DFT results

When LiCoMnO4 in Imma is calculated with PBE, the magnetic moment per atom is 0.00 μ_B/atom.
We ran r2SCANh on KCuZr(CN2)3 in P6_3 and found that its magnetic moment per atom is 0.00 μ_B/atom.
We ran r2SCAN+U on K2Ag4Cr3O12 in P1 and found that its magnetic moment per atom is 0.00 μ_B/atom.
When Lu2GaAlO6 in P31m is calculated with HSE06, the magnetic moment per atom is 0.00 μ_B/atom.
When LiAs5O12 in P2_1/m is calculated with r2SCANh, the magnetic moment per atom is 0.00 μ_B/atom.
We ran r2SCAN+rVV10 on Na2WReO6 in P2_1/c and found that its magnetic moment per atom is 0.00 μ_B/atom.
When Rb3Mn2F9 in C2 is calculated with r2SCAN+U (remark: the magnetic order is undecided), the magnetic moment per atom is 0.57 μ_B/atom.
When RbKMg2F6 in Fm-3m is calculated with HSE06, the magnetic moment per atom is 0.00 μ_B/atom.
When Ag5I4Br in Immm is calculated with r2SCAN+rVV10, the magnetic moment per atom is 0.00 μ_B/atom.
We ran r2SCAN+U on Li2CoO3 in Cmc2_1 and found that its magnetic moment per atom is 0.00 μ_B/atom.
We ran r2SCAN on V4Co2Ni3Si3 in C2 and found that its magnetic moment per atom is 0.00 μ_B/atom.
We ran r2SCAN+rVV10 on Na2LaZn2P3 in I4/mmm and found that its magnetic moment per atom is 0.00 μ_B/atom.
When KFeCl3 in Pnma is calculated with PBE, the magnetic moment per atom is 0.00 μ_B/atom.
We ran r2SCAN+U on BaCrCl4 in I4/mcm and found that its magnetic moment per atom is 0.00 μ_B/atom.
We ran PBE0 on BaSr2Hf2O7 in I4/mmm and found that its magnetic moment per atom is 0.00 μ_B/atom.
When PaAl3 in P63/mmc is calculated with r2SCAN, the magnetic moment per atom is 0.00 μ_B/atom.